First-principles data

HfZrO$_{4}$ [Pc], point defect Zn$_\text{Hf}$, net spin 1 μB at charge -1 and 0 μB at charge -2 by DD-r2SCAN (remark: one charge is never the lowest (negative U); such values missed their lab check) → emission FWHM at 0 K for electron capture in charge state -1 0.57 eV
baddeleyite (ZrO$_{2}$), Cl$_\text{O}$–Sr$_\text{Zr}$ complex, charge -2, spin 1/2, on the O site with 3 Zr at a mean 2.09 Å, about C1 symmetry, nucleus: Zr with 6 O at 2.03 to 2.30 Å and 1 Cl at 2.49 Å, with the most spin by DD-PBE0 on HSE06 geometries (remark: hardly checked against measurements for such a metal; the orbital term is left out, and may be large; the isotropic part lacks core polarization) → b(⁹¹Zr) (axial hf coupling, A∥ = a + 2b) 9.87 MHz
amorphous indium zinc oxide with an atomic In:Zn ratio of 1:3, Zn atom (bonded to 4 O; 3.54 Å from the defect) at an O vacancy holding one H (charge +1; as H on metal; the missing O was bonded to 1 In and 3 Zn; nearest metals Zn at 2.0 Å, Zn at 2.1 Å, In at 2.4 Å, Zn at 2.8 Å and Zn at 3.4 Å) by HSE06 on r2SCAN geometries (remark: such values missed their lab check; a learned potential made the glass) → C_Q (e²qQ/h) of ⁶⁷Zn 23.2 MHz
H-passivated Si(100)-2×1 surface made up of H–Si–Si–H dimers, band of the torsion of CH3 bonded to C (2 modes per cell) at the reacting site after the step Si-H* + Mo(NtBu)2(NMe2)2 → Si-Mo(NtBu)2(NMe2)* + HNMe2, 1.2 nm² cell by r2SCAN+rVV10 (remark: not checked against measurements; the product may have lower forms) → out-of-plane IR intensity per cell 0.1 km/mol
gas-phase dissociation Sn(hmds)(OH) → Sn(hmds) + OH, hmds: bis(trimethylsilyl)amido by ωB97M-V//ωB97X-D3(BJ) (remark: not checked against measurements) → D_0 4.01 eV
amorphous In2O3, O atom (of a hydroxyl; neighbours In at 2.10 Å (which has 6 O), In at 2.27 Å (6 O), In at 2.48 Å (7 O); H at 0.973 Å; 0.97 Å from the defect) at interstitial H (charge +1; as a hydroxyl; nearest metals In at 2.4 Å, In at 2.4 Å, In at 2.5 Å, In at 2.7 Å and In at 3.5 Å) by HSE06 ΔSCF on r2SCAN geometries (remark: a learned potential made the glass; the structure isn't a minimum in HSE06; without the cell's charged background, about 0.2 eV higher per unit of positive charge) → O 1s core-level binding energy shift relative to the O average in the defect-free film 1.89 eV
amorphous indium gallium zinc oxide with an atomic ratio of In:Ga:Zn = 1:4:1, defect-free by r2SCAN ΔSCF (remark: such values missed their lab check; a learned potential made the glass) → change in the average core-level binding-energy difference O 1s minus In 3d from crystalline In$_{2}$O$_{3}$, maximum among 8 quenched samples 0.31 eV, spread (1 SD) of the change in the mean O 1s − In 3d core-level binding energy separation among 8 quenched structures 0.06 eV, average over 8 quenched samples of the change in the mean O 1s less Zn 2p binding-energy difference relative to crystalline ZnO -0.18 eV, Δ(mean ΔBE O 1s − Zn 2p) vs crystalline ZnO, lowest among 8 quenched samples -0.33 eV, change in the average core-level binding-energy difference O 1s minus Zn 2p from crystalline ZnO, maximum among 8 quenched samples -0.03 eV, spread (1 SD) of the change in the mean O 1s − Zn 2p core-level binding energy separation among 8 quenched structures 0.1 eV
Ir(111)-(2×2)-O, 0.25 ML in fcc hollows, reaction RuCp2 → Ru(C5H5)* + C5H5* (dissociative adsorption), 1.02 nm² cell by rev-vdW-DF2//r2SCAN+rVV10 (remark: r2SCAN+rVV10 missed its lab check on barriers; a lower path may exist; the saddle covers only part of the step) → ΔE‡_rev, largest rise from a minimum to a saddle 0.57 eV
wurtzite GaN with Li on 16.7% of the cation sites and Ta on 16.7% of the cation sites, stress-free, one quasi-random Ga32Li8Ta8N48 cell, uniform polarization reversal through the layered hexagonal structure by DFT-PBEsol (remark: the same calculation in r2SCAN+rVV10 missed its lab check; real films switch at far lower fields) → intrinsic E$_{c}$ from the steepest slope of the path (forward) 14.6 MV/cm, intrinsic E$_{c}$ from the steepest slope of the path (backward) 16.6 MV/cm
aqueous conversion of [WO(C4H4O6)(OH)(H2O)] (distorted square pyramidal, doublet, ligand bound by 1 alcohol O and 1 carboxyl O, protonated at alcohol O and carboxyl O) to [WO(C4H5O6)(OH)2(H2O)2] (octahedral, doublet, ligand bound by 1 carboxyl O, protonated at alcohol O ×2 and carboxyl O), balanced by liquid water; ligand, in any protonation state: L-tartrate by r2SCAN-D4/SMD//B3LYP-D4 with no outer waters (remark: not checked against measurements) → standard Gibbs free energy change at 25 °C 3.6 kJ/mol
VN [Fm$\bar{3}$m], in tension along [111], other stresses relaxed by DFT (r2SCAN) (remark: in r2SCAN the structure is unstable, or nearly so, even before it's strained) → volume strain ε$_{V}$ in tension at ε = 30% 11.5 %, volume strain ε$_{V}$ in tension at ε = 32.5% 12.6 %, volume strain ε$_{V}$ in tension at ε = 35% 14.2 %, volume strain ε$_{V}$ in tension at ε = 37.5% 15.9 %, volume strain ε$_{V}$ in tension at ε = 40% 17.4 %, volume strain ε$_{V}$ in tension at ε = 42.5% 19.1 %
zinc-blende ZnS [F$\bar{4}$3m], point defect Au$_\text{Zn}$, net spin 2 μB at charge +1 and 1 μB at charge 0 by DD-r2SCAN → charge-state transition level (+/0) referenced to the VBM 0.45 eV, charge-state transition level (+/0) under the CBM 3.49 eV